Relaxed structures from a DFT study of N on C's site next to S on C's site in C (Fd-3m)

They can include metastable forms and reference structures, such as a clean host or a free molecule. Learned potentials proposed many of the starting structures, and made any amorphous part.

A periodic cell (C254NS, charge +1), relaxed in DD-r2SCAN (17.3% exact exchange):
256
Lattice="-7.0913 7.0913 7.0913 7.0913 -7.0913 7.0913 7.0913 7.0913 -7.0913" pbc="T T T"
C 6.202 6.2 -6.195
C 7.082 5.321 -5.314
C 5.316 7.09 -5.313
C 6.199 4.432 -4.429
C 4.429 6.203 -4.429
C 3.545 3.544 -3.543
C 7.083 3.549 -3.543
C 5.314 5.319 -3.543
C 2.663 2.658 -2.656
C 6.202 2.661 -2.658
C 4.43 4.431 -2.658
C 7.964 4.441 -2.656
C 6.199 6.208 -2.657
C 4.429 7.977 -2.66
C 9.727 2.666 -2.644
C 3.549 1.774 -1.771
C 7.09 1.776 -1.773
C 1.777 3.541 -1.766
C 5.317 3.548 -1.77
C 8.848 3.551 -1.76
C 3.544 5.315 -1.774
C 7.084 5.323 -1.767
C 5.314 7.092 -1.772
C 3.541 8.862 -1.779
C 2.667 0.888 -0.881
C 6.206 0.891 -0.889
C 0.914 2.654 -0.857
C 4.433 2.661 -0.884
C 7.972 2.661 -0.881
C 2.66 4.431 -0.885
C 6.202 4.435 -0.881
C 4.43 6.2 -0.89
C 2.649 7.975 -0.898
C 0.006 -0.008 0.017
C 3.549 0.008 -0.002
C 7.096 0.007 -0.004
C 10.641 -0.006 0.006
C 1.788 1.773 0.017
C 5.32 1.776 0
C 8.869 1.774 -0.003
C 0.005 3.541 0.006
C 3.547 3.546 0.003
C 7.089 3.546 0.004
C 1.77 5.314 -0.001
C 5.316 5.322 0.007
C 3.539 7.079 -0.014
C 1.737 8.863 -0.034
C 2.6 9.755 0.829
C 2.653 -0.874 0.882
C 6.207 -0.874 0.878
C 9.751 -0.887 0.889
C 0.89 0.888 0.896
C 4.434 0.891 0.887
C 7.981 0.888 0.884
C 11.523 0.884 0.892
C -0.885 2.658 0.892
C 2.667 2.66 0.896
C 6.204 2.66 0.888
C 9.752 2.658 0.887
C 0.886 4.431 0.889
C 4.433 4.432 0.89
C 7.977 4.43 0.888
C 2.656 6.199 0.884
C 6.206 6.211 0.898
C 0.873 7.975 0.878
C 4.424 7.963 0.865
C 0.872 11.528 0.882
C 3.425 8.812 1.654
C 7.103 -1.758 1.768
C 10.635 -1.776 1.776
C 3.535 -1.746 1.764
C 1.769 0.008 1.778
C 5.319 0.007 1.77
C 8.866 0.002 1.773
C 0 1.774 1.778
C 3.549 1.776 1.778
C 7.093 1.773 1.771
C 10.637 1.771 1.774
C -1.772 3.544 1.774
C 1.774 3.546 1.776
C 5.319 3.545 1.775
C 8.866 3.543 1.773
C -0.003 5.315 1.773
C 3.546 5.316 1.775
C 7.096 5.313 1.778
C 1.757 7.079 1.768
C 5.313 7.097 1.799
C -0.008 8.862 1.77
C -1.777 10.632 1.778
C 1.745 10.646 1.764
C 9.749 -2.662 2.661
C 2.6 -2.602 2.655
C 6.218 -2.637 2.653
C 0.867 -0.868 2.663
C 4.427 -0.875 2.656
C 7.981 -0.882 2.658
C -0.892 0.89 2.663
C 2.658 0.891 2.662
C 6.205 0.888 2.658
C 9.75 0.886 2.659
C -2.659 2.657 2.66
C 0.887 2.661 2.662
C 4.433 2.659 2.662
C 7.978 2.657 2.658
C -0.887 4.431 2.659
C 2.661 4.432 2.661
C 6.206 4.427 2.661
C -2.658 6.203 2.658
C 0.881 6.2 2.658
C 4.435 6.199 2.664
C -0.889 7.977 2.658
C 2.636 7.963 2.653
C -2.661 9.749 2.662
C 0.874 9.754 2.656
C 5.313 -1.764 3.542
C 8.86 -1.779 3.545
C 1.737 -1.738 3.547
C -0.011 0.01 3.548
C 3.541 0.007 3.548
C 7.09 0 3.543
C 10.634 -0.003 3.546
C -1.775 1.774 3.546
C 1.771 1.776 3.549
C 5.316 1.773 3.545
C 8.862 1.77 3.543
C -3.542 3.541 3.543
C 0.001 3.548 3.546
C 3.546 3.545 3.548
C 7.091 3.541 3.545
C -1.772 5.319 3.543
C 1.778 5.322 3.545
C -3.542 7.09 3.545
C -0.001 7.092 3.543
C 3.57 7.097 3.542
C -1.774 8.865 3.545
C 1.762 8.868 3.542
C 3.425 -3.426 3.598
C 5.324 5.308 3.553
C 7.971 -2.671 4.435
C 4.424 -2.637 4.447
C 2.649 -0.874 4.436
C 6.203 -0.886 4.432
C 9.746 -0.891 4.431
C 0.882 0.891 4.435
C 4.429 0.888 4.434
C 7.973 0.884 4.428
C -0.887 2.661 4.431
C 2.659 2.66 4.433
C 6.2 2.656 4.429
C 9.749 2.657 4.428
C -2.658 4.432 4.428
C 0.89 4.435 4.431
C 4.432 4.427 4.435
C 7.982 4.423 4.431
C -4.424 6.2 4.431
C -0.886 6.208 4.428
C 2.669 6.211 4.435
C 6.219 6.176 4.448
C -2.657 7.982 4.429
C 0.885 7.979 4.432
C 4.497 7.926 4.484
C 5.314 -3.572 5.313
C 3.539 -1.758 5.332
C 7.087 -1.78 5.316
C 1.767 0.007 5.324
C 5.314 0 5.318
C 8.858 -0.005 5.312
C -0.002 1.776 5.319
C 3.542 1.773 5.322
C 7.08 1.771 5.309
C -1.772 3.549 5.312
C 1.775 3.546 5.317
C 5.316 3.541 5.32
C 8.86 3.541 5.311
C -3.543 5.321 5.311
C 0.004 5.323 5.312
C 3.55 5.313 5.325
C 7.098 5.302 5.327
C -5.303 7.084 5.327
C -1.772 7.101 5.309
C 1.779 7.094 5.316
C 3.57 8.868 5.313
C 7.145 -5.328 5.374
C 5.327 7.037 5.374
C 6.219 -6.22 6.235
C 4.435 -4.436 6.211
C 2.656 -2.657 6.211
C 6.206 -2.671 6.2
C 0.882 -0.883 6.21
C 4.43 -0.882 6.21
C 7.974 -0.891 6.203
C -0.889 0.887 6.205
C 2.655 0.888 6.21
C 6.199 0.884 6.202
C -2.664 2.663 6.194
C 0.89 2.661 6.201
C 4.429 2.657 6.207
C 7.958 2.656 6.187
C -4.438 4.437 6.193
C -0.885 4.441 6.193
C 2.659 4.43 6.206
C 6.202 4.423 6.211
C -6.202 6.201 6.21
C -2.658 6.223 6.187
C 0.89 6.208 6.203
C 4.436 6.176 6.234
C 2.669 7.975 6.2
C 5.324 -5.325 7.102
C 3.546 -3.547 7.094
C 1.77 -1.771 7.096
C 5.316 -1.779 7.089
C -0.004 0.003 7.099
C 3.544 0.002 7.095
C 7.084 -0.005 7.087
C -1.778 1.777 7.083
C 1.768 1.774 7.098
C 5.314 1.77 7.091
C 3.544 3.543 7.095
C 7.082 3.541 7.089
C -3.556 3.555 7.065
C 0.011 3.551 7.077
C -5.321 5.32 7.09
C 1.776 5.32 7.09
C 5.317 5.302 7.109
C -1.773 5.353 7.057
C -2.665 4.49 7.921
C 4.433 -2.662 7.978
C 2.66 -0.887 7.979
C 6.202 -0.891 7.975
C 0.879 0.884 7.99
C 4.43 0.886 7.979
C -0.873 2.666 7.956
C 2.658 2.658 7.981
C 6.199 2.657 7.978
C 0.891 4.435 7.976
C 4.43 4.423 7.987
C -1.722 3.665 8.745
C 3.547 -1.776 8.864
C 1.777 -0.006 8.87
C 5.317 -0.003 8.862
C -0.007 1.777 8.891
C 3.545 1.771 8.866
C 1.774 3.544 8.866
S -2.721 2.719 9.691
C 2.667 -2.668 9.751
C 0.914 -0.915 9.756
C -0.836 0.835 9.817
C 2.663 0.884 9.752
C 0.891 2.655 9.755
C 1.788 -1.79 10.637
C 0.053 -0.055 10.647
C 1.782 1.766 10.644
C -0.007 3.52 10.634
N -1.483 1.481 10.929
C 0.915 0.871 11.539
C -0.836 2.593 11.576

A periodic cell (C254NS, charge +2, net moment 1 μB), relaxed in r2SCAN:
256
Lattice="-7.1195 7.1195 7.1195 7.1195 -7.1195 7.1195 7.1195 7.1195 -7.1195" pbc="T T T"
C 6.227 6.226 -6.223
C 7.112 5.342 -5.336
C 5.338 7.119 -5.335
C 6.224 4.45 -4.448
C 4.448 6.228 -4.448
C 3.56 3.558 -3.559
C 7.111 3.562 -3.557
C 5.336 5.34 -3.558
C 2.674 2.669 -2.667
C 6.226 2.671 -2.668
C 4.448 4.448 -2.67
C 7.997 4.456 -2.666
C 6.225 6.231 -2.669
C 4.448 8.008 -2.672
C 9.761 2.67 -2.646
C 3.563 1.781 -1.779
C 7.116 1.782 -1.779
C 10.694 1.784 -1.775
C 1.784 3.556 -1.776
C 5.337 3.561 -1.778
C 8.881 3.565 -1.763
C 3.558 5.335 -1.782
C 7.112 5.343 -1.775
C 5.336 7.119 -1.782
C 3.556 8.897 -1.787
C 2.675 0.891 -0.886
C 6.229 0.893 -0.891
C 0.908 2.668 -0.871
C 4.45 2.671 -0.888
C 8.002 2.67 -0.883
C 2.671 4.448 -0.889
C 6.227 4.451 -0.886
C 4.448 6.223 -0.896
C 2.662 8.006 -0.901
C 0.005 -0.006 0.013
C 3.562 0.007 -0.002
C 7.123 0.006 -0.003
C 10.682 -0.004 0.006
C 1.789 1.779 0.011
C 5.34 1.782 0
C 8.902 1.782 0.001
C 0.003 3.556 0.006
C 3.56 3.559 0.002
C 7.116 3.56 0.005
C 1.777 5.334 -0.002
C 5.337 5.339 0.004
C 3.553 7.103 -0.016
C 1.75 8.895 -0.029
C 2.619 9.795 0.841
C 2.664 -0.879 0.886
C 6.232 -0.878 0.884
C 9.79 -0.89 0.892
C 0.892 0.891 0.897
C 4.45 0.894 0.89
C 8.012 0.891 0.889
C 11.569 0.888 0.896
C -0.889 2.669 0.896
C 2.674 2.67 0.896
C 6.228 2.67 0.892
C 9.79 2.669 0.892
C 0.889 4.448 0.892
C 4.45 4.448 0.892
C 8.009 4.448 0.892
C 2.666 6.221 0.887
C 6.233 6.229 0.895
C 0.877 8.006 0.884
C 4.448 7.986 0.863
C 0.878 11.574 0.886
C 3.449 8.825 1.671
C 3.553 -1.757 1.774
C 7.135 -1.763 1.775
C 10.679 -1.781 1.782
C 1.776 0.007 1.783
C 5.341 0.007 1.778
C 8.903 0.003 1.78
C 0 1.781 1.784
C 3.561 1.782 1.783
C 7.12 1.781 1.779
C 10.679 1.779 1.782
C -1.78 3.558 1.782
C 1.78 3.559 1.782
C 5.339 3.558 1.781
C 8.9 3.558 1.781
C -0.004 5.335 1.78
C 3.558 5.334 1.78
C 7.122 5.334 1.784
C 1.762 7.103 1.775
C 5.335 7.115 1.796
C -0.008 8.897 1.778
C -1.783 10.677 1.783
C 1.755 10.685 1.774
C 9.79 -2.671 2.671
C 2.619 -2.62 2.665
C 6.251 -2.642 2.67
C 0.874 -0.875 2.671
C 4.447 -0.878 2.668
C 8.015 -0.884 2.67
C -0.894 0.893 2.672
C 2.668 0.894 2.672
C 6.23 0.892 2.669
C 9.79 0.89 2.67
C -2.67 2.669 2.671
C 0.89 2.671 2.672
C 4.449 2.669 2.671
C 8.009 2.668 2.669
C -0.891 4.448 2.67
C 2.67 4.448 2.671
C 6.231 4.444 2.671
C -2.669 6.228 2.669
C 0.882 6.223 2.67
C 4.452 6.219 2.673
C -0.893 8.008 2.669
C 2.641 7.986 2.67
C -2.671 9.788 2.671
C 0.877 9.791 2.668
C 3.449 -3.45 3.634
C 1.75 -1.751 3.564
C 5.337 -1.767 3.559
C 8.898 -1.783 3.558
C -0.009 0.007 3.562
C 3.556 0.007 3.562
C 7.119 0.002 3.558
C 10.677 -0.002 3.559
C -1.782 1.781 3.559
C 1.779 1.782 3.562
C 5.338 1.781 3.559
C 8.898 1.778 3.558
C -3.558 3.557 3.558
C 0.001 3.561 3.559
C 3.56 3.558 3.561
C 7.119 3.556 3.559
C -1.78 5.34 3.558
C 1.782 5.339 3.558
C 5.343 5.329 3.565
C -3.557 7.119 3.559
C -0.003 7.119 3.558
C 3.574 7.115 3.556
C -1.782 8.9 3.559
C 1.766 8.9 3.559
C 9.787 -0.894 4.449
C 8.006 0.889 4.447
C -0.89 2.671 4.448
C 2.67 2.67 4.45
C 6.225 2.668 4.447
C 9.788 2.668 4.446
C 8.011 4.443 4.448
C -2.669 4.45 4.446
C 0.892 4.451 4.449
C -4.444 6.226 4.448
C -0.89 6.231 4.447
C -2.669 8.012 4.447
C 6.28 -4.48 4.501
C 8.009 -2.675 4.455
C 4.448 -2.642 4.473
C 2.662 -0.878 4.454
C 6.23 -0.886 4.452
C 0.887 0.893 4.451
C 4.448 0.892 4.451
C 4.449 4.444 4.452
C 2.674 6.229 4.455
C 6.239 6.207 4.461
C 0.885 8.008 4.452
C 4.478 7.958 4.501
C 5.335 -3.575 5.345
C 7.117 -1.784 5.339
C 1.775 0.006 5.345
C 5.336 0.002 5.341
C 8.895 -0.005 5.334
C 0 1.782 5.338
C 3.558 1.781 5.342
C 7.111 1.778 5.332
C -1.779 3.562 5.333
C 1.783 3.56 5.337
C 5.338 3.556 5.341
C 8.896 3.557 5.333
C -3.558 5.342 5.333
C 0.004 5.343 5.334
C 3.562 5.334 5.344
C 7.125 5.327 5.346
C -5.328 7.113 5.346
C -1.779 7.127 5.332
C 1.782 7.121 5.339
C 7.158 -5.353 5.379
C 3.553 -1.763 5.357
C 5.352 7.08 5.379
C 4.452 -4.453 6.24
C 2.666 -2.667 6.239
C 6.233 -2.675 6.23
C 0.887 -0.889 6.233
C 4.448 -0.884 6.237
C 8.007 -0.893 6.229
C -0.89 0.888 6.226
C 2.668 0.891 6.233
C 6.225 0.889 6.228
C -2.673 2.672 6.218
C 0.896 2.67 6.224
C 4.448 2.668 6.231
C 7.994 2.668 6.215
C 2.67 4.448 6.23
C 6.227 4.443 6.233
C -4.455 4.454 6.219
C -0.888 4.456 6.218
C -6.227 6.226 6.233
C -2.67 6.244 6.215
C 0.892 6.231 6.229
C 4.451 6.21 6.249
C 2.674 8.005 6.23
C 6.239 -6.241 6.253
C 5.343 -5.344 7.13
C 3.558 -3.559 7.125
C 1.777 -1.778 7.125
C 5.337 -1.783 7.12
C -0.002 0.001 7.123
C 3.558 0.003 7.124
C 7.112 -0.005 7.116
C -1.782 1.781 7.107
C 1.779 1.782 7.123
C 5.336 1.778 7.12
C -3.567 3.566 7.096
C 0.016 3.565 7.103
C 3.56 3.558 7.121
C 7.112 3.557 7.117
C -5.342 5.34 7.119
C 1.784 5.342 7.118
C 5.339 5.329 7.13
C -1.777 5.368 7.091
C 4.45 -2.671 8.012
C 2.671 -0.89 8.012
C 6.227 -0.894 8.009
C 0.889 0.885 8.015
C 4.448 0.89 8.011
C -0.868 2.67 7.982
C 2.671 2.669 8.011
C 6.224 2.668 8.009
C 4.448 4.444 8.015
C -2.676 4.499 7.96
C 0.897 4.453 8.007
C -1.707 3.669 8.79
C 3.56 -1.781 8.901
C 1.784 -0.004 8.903
C 5.337 -0.002 8.899
C 0.004 1.784 8.915
C 3.56 1.779 8.901
C 1.784 3.56 8.899
S -2.73 2.729 9.73
C 2.674 -2.675 9.789
C 0.908 -0.909 9.792
C -0.84 0.839 9.819
C 2.674 0.888 9.79
C 0.899 2.667 9.793
C 1.789 -1.791 10.68
C 0.038 -0.039 10.693
C 1.789 1.775 10.684
C 0.004 3.544 10.676
N -1.587 1.586 10.874
C 0.912 0.879 11.58

A periodic cell (C254NS, charge +1), relaxed in r2SCAN:
256
Lattice="-7.1195 7.1195 7.1195 7.1195 -7.1195 7.1195 7.1195 7.1195 -7.1195" pbc="T T T"
C 6.227 6.224 -6.22
C 7.11 5.343 -5.335
C 5.337 7.118 -5.334
C 6.223 4.45 -4.446
C 4.447 6.228 -4.447
C 3.56 3.558 -3.558
C 7.111 3.563 -3.557
C 5.335 5.34 -3.557
C 2.674 2.669 -2.666
C 6.227 2.672 -2.668
C 9.766 2.677 -2.655
C 4.448 4.449 -2.668
C 7.996 4.458 -2.666
C 6.224 6.233 -2.667
C 4.447 8.008 -2.671
C 3.563 1.781 -1.778
C 7.118 1.783 -1.78
C 10.704 1.784 -1.785
C 1.784 3.555 -1.773
C 5.338 3.562 -1.777
C 8.883 3.565 -1.767
C 3.558 5.336 -1.781
C 7.112 5.345 -1.774
C 5.335 7.12 -1.779
C 3.555 8.897 -1.787
C 2.678 0.891 -0.884
C 6.23 0.895 -0.893
C 0.917 2.664 -0.861
C 4.451 2.672 -0.888
C 8.004 2.671 -0.885
C 2.671 4.448 -0.889
C 6.227 4.453 -0.884
C 4.447 6.225 -0.894
C 2.66 8.006 -0.902
C 0.006 -0.008 0.017
C 3.563 0.008 -0.002
C 7.124 0.007 -0.004
C 10.683 -0.006 0.006
C 1.795 1.78 0.017
C 5.341 1.783 0
C 8.905 1.781 -0.003
C 0.005 3.555 0.006
C 3.562 3.56 0.003
C 7.117 3.56 0.004
C 1.777 5.335 -0.001
C 5.337 5.343 0.007
C 3.553 7.107 -0.014
C 1.744 8.899 -0.034
C 2.611 9.793 0.833
C 2.664 -0.877 0.886
C 6.231 -0.877 0.882
C 9.789 -0.89 0.893
C 0.894 0.891 0.9
C 4.451 0.895 0.89
C 8.013 0.891 0.887
C 11.569 0.887 0.895
C -0.888 2.669 0.896
C 2.678 2.67 0.899
C 6.229 2.67 0.891
C 9.791 2.668 0.89
C 0.889 4.448 0.893
C 4.45 4.45 0.893
C 8.009 4.448 0.892
C 2.666 6.223 0.888
C 6.231 6.235 0.902
C 0.876 8.006 0.882
C 4.441 7.995 0.868
C 0.876 11.574 0.886
C 3.439 8.848 1.661
C 3.549 -1.753 1.771
C 7.131 -1.765 1.775
C 10.678 -1.783 1.783
C 1.776 0.008 1.785
C 5.341 0.007 1.777
C 8.902 0.002 1.78
C 0 1.781 1.785
C 3.563 1.783 1.785
C 7.121 1.781 1.778
C 10.68 1.778 1.781
C -1.779 3.558 1.781
C 1.781 3.56 1.783
C 5.34 3.559 1.782
C 8.901 3.557 1.78
C -0.003 5.336 1.78
C 3.56 5.337 1.782
C 7.124 5.334 1.786
C 1.764 7.107 1.775
C 5.334 7.125 1.806
C -0.008 8.897 1.777
C -1.784 10.675 1.785
C 1.752 10.689 1.771
C 9.788 -2.672 2.672
C 2.611 -2.612 2.666
C 6.243 -2.648 2.663
C 0.871 -0.872 2.673
C 4.445 -0.878 2.667
C 8.013 -0.886 2.669
C -0.895 0.894 2.673
C 2.668 0.895 2.673
C 6.229 0.892 2.668
C 9.789 0.889 2.67
C -2.669 2.668 2.67
C 0.89 2.672 2.673
C 4.45 2.67 2.672
C 8.01 2.667 2.669
C -0.89 4.449 2.67
C 2.671 4.45 2.672
C 6.231 4.445 2.672
C -2.669 6.228 2.669
C 0.885 6.225 2.669
C 4.453 6.224 2.675
C -0.893 8.008 2.668
C 2.646 7.995 2.663
C -2.671 9.787 2.672
C 0.877 9.793 2.667
C 3.439 -3.44 3.612
C 5.334 -1.77 3.556
C 8.895 -1.786 3.559
C 1.744 -1.745 3.561
C -0.011 0.01 3.563
C 3.555 0.007 3.562
C 7.118 0 3.557
C 10.676 -0.003 3.56
C -1.782 1.781 3.56
C 1.778 1.783 3.563
C 5.337 1.78 3.559
C 8.898 1.777 3.557
C -3.557 3.555 3.557
C 0.001 3.562 3.56
C 3.56 3.559 3.562
C 7.12 3.555 3.559
C -1.779 5.34 3.557
C 1.785 5.343 3.559
C 5.345 5.329 3.567
C -3.556 7.118 3.559
C -0.001 7.12 3.557
C 3.584 7.125 3.556
C -1.782 8.901 3.559
C 1.769 8.903 3.556
C 6.227 -0.89 4.449
C 9.785 -0.895 4.449
C 8.005 0.888 4.446
C -0.89 2.672 4.449
C 6.224 2.667 4.446
C 9.788 2.667 4.445
C -2.668 4.45 4.445
C 8.013 4.44 4.449
C 0.894 4.453 4.449
C -4.441 6.224 4.449
C -0.889 6.233 4.446
C -2.668 8.013 4.446
C 0.888 8.01 4.449
C 8.003 -2.681 4.453
C 4.441 -2.648 4.465
C 2.66 -0.877 4.453
C 0.885 0.895 4.452
C 4.447 0.892 4.451
C 2.67 2.67 4.451
C 4.45 4.445 4.453
C 2.68 6.235 4.453
C 6.244 6.2 4.466
C 4.515 7.957 4.503
C 5.335 -3.586 5.335
C 7.115 -1.787 5.337
C 1.774 0.007 5.346
C 5.335 0 5.34
C 8.893 -0.005 5.333
C -0.002 1.783 5.34
C 3.556 1.781 5.343
C 7.108 1.778 5.33
C -1.779 3.563 5.333
C 1.782 3.56 5.339
C 5.337 3.555 5.341
C 8.895 3.556 5.332
C -3.557 5.343 5.332
C 0.004 5.345 5.333
C 3.564 5.334 5.346
C 7.126 5.323 5.348
C -5.324 7.112 5.348
C -1.779 7.13 5.33
C 1.786 7.123 5.337
C 7.173 -5.349 5.395
C 3.553 -1.765 5.353
C 5.348 7.065 5.395
C 4.453 -4.454 6.236
C 2.666 -2.667 6.236
C 6.231 -2.681 6.225
C 0.886 -0.887 6.235
C 4.447 -0.886 6.235
C 8.005 -0.895 6.227
C -0.892 0.891 6.23
C 2.665 0.891 6.235
C 6.224 0.888 6.227
C -2.674 2.673 6.218
C 0.893 2.671 6.226
C 4.447 2.667 6.232
C 7.99 2.667 6.212
C 2.67 4.448 6.231
C 6.227 4.44 6.235
C -4.456 4.454 6.217
C -0.888 4.458 6.218
C -6.226 6.225 6.235
C -2.668 6.248 6.212
C 0.894 6.232 6.227
C 2.68 8.007 6.225
C 6.244 -6.245 6.26
C 4.454 6.201 6.259
C 5.345 -5.346 7.13
C 3.56 -3.561 7.122
C 1.777 -1.778 7.124
C 5.337 -1.786 7.117
C -0.004 0.003 7.128
C 3.558 0.002 7.124
C 7.112 -0.005 7.115
C -1.785 1.784 7.111
C 1.776 1.781 7.127
C 5.335 1.777 7.12
C -3.57 3.569 7.093
C 0.011 3.565 7.105
C 3.558 3.557 7.123
C 7.11 3.556 7.117
C -5.342 5.341 7.119
C 1.783 5.341 7.118
C 5.338 5.323 7.137
C -1.78 5.375 7.085
C 4.45 -2.672 8.01
C 2.671 -0.89 8.011
C 6.227 -0.895 8.007
C 0.883 0.887 8.021
C 4.448 0.889 8.011
C -0.877 2.677 7.988
C 2.668 2.668 8.013
C 6.223 2.667 8.01
C 4.448 4.441 8.019
C -2.675 4.507 7.952
C 0.895 4.452 8.007
C -1.729 3.679 8.78
C 3.562 -1.783 8.9
C 1.784 -0.006 8.905
C 5.338 -0.003 8.898
C -0.007 1.784 8.926
C 3.56 1.778 8.901
C 1.781 3.559 8.901
S -2.731 2.73 9.73
C 2.678 -2.679 9.789
C 0.917 -0.919 9.795
C 2.674 0.887 9.791
C 0.895 2.665 9.794
C -0.839 0.837 9.856
C 1.795 -1.797 10.679
C 0.053 -0.054 10.689
C 1.789 1.773 10.686
C -0.006 3.534 10.676
N -1.491 1.49 10.97
C 0.919 0.874 11.585
C -0.838 2.603 11.622
